## orthorhombic potassium cadmium fluoride
a symmetry test for polarity (on r2SCAN's structure) results
ideal switching field: 0.0 MV/cm